Computed values

interstitial O near the a-Al₂O₃/a-InGa₃Zn₂O₈ interface, interface 1, depth 2.4 Å into a-Al₂O₃, CN(Al) = 3 and CN(O) = 1 for charge 0, CN(Al) = 4 for charge -2 by HISS (remark: one site in one model; shallow levels aren't counted) => stable charge with the Fermi level at the VBM of amorphous InGa3Zn2O8 0.00 e, stable charge with the Fermi level at the CBM of amorphous InGa3Zn2O8 -2 e
O vacancy with 2 neighboring O replaced by 2 N, near the a-HfO₂/a-InGa₃Zn₂O₈ interface, 0.2 Å into the a-HfO₂ from interface 1 by DFT-r2SCAN (remark: one site in one model; shallow levels aren't counted; includes a wider rearrangement of the stack; the defect moves or rebonds away from this site; a nearby site is lower; a lower state of another sort isn't counted; a more oxidized form may be more stable) => stable charge with the Fermi level at the VBM of amorphous InGa3Zn2O8 6 e